DFT results

## C15 NbCr2 [Fd-3m], -2.4% uniaxial strain along [110]
PET-OMat-S (machine-learned potential) results
softest optical mode frequency at q = 0 (negative if unstable): 187.2 cm⁻¹

## WMoGe2Si2 [Amm2]
PBEsol results
softest optical mode frequency at q = 0 (negative if unstable): 141.4 cm⁻¹
λ: 0.105
electron mean free path λ (300 K): 28.89 nm